First-principles data

Formula & Case & Theory & Remark & Lower limit of log10 of the uptake rate on TiN(100) over that on SiO2 at 150 °C & Lower limit of log10 of the uptake rate on TiN(100) over that on SiO2 at 250 °C & Lower limit of log10 of the uptake rate on TiN(100) over that on SiO2 at 350 °C & Upper limit of the common logarithm of the ratio of the uptake rate on the (100) surface of TiN to that on SiO2 at 150 °C & Upper limit of the common logarithm of the ratio of the uptake rate on the (100) surface of TiN to that on SiO2 at 250 °C & Upper limit of the common logarithm of the ratio of the uptake rate on the (100) surface of TiN to that on SiO2 at 350 °C \\
\hline
bare TiN(100) versus amorphous SiO2 with 4.1 OH per nm² & initial uptake of bis(cyclopentadienyl)ruthenium with no inhibitor, precursor at 10 Pa & transition-state theory on optB88-vdW//r2SCAN+rVV10 (no better than guessing on published processes) & r2SCAN+rVV10 missed its lab check on sticking probabilities; first steps on ideal surfaces, not a film's selectivity; one patch of a glass that a learned potential made; the limits are for a further step that takes 1 s or no time; the slab has a lower form; this approach missed its lab check on selectivity; uptake on TiN(100) may be too high & 3.5 & 2.0 & 1.1 & 7.9 & 5.6 & 4.1 \\